- orthorhombic Bi2GeO5 (Cmc2_1): mBJ onset of strong absorption (10 per μm) 5.008 eV, reflectance at 589 nm 12.53 %, refractive index at 589 nm 2.096, extinction coefficient at 589 nm 0.000, refractive index at 193 nm 2.458, extinction coefficient at 193 nm 1.150
- monoclinic InGa3Al4N2P6 (Cm), under +2.4% shear between [100] and [010]: hybrid DFT (HSE06) computed band gap 0.00 eV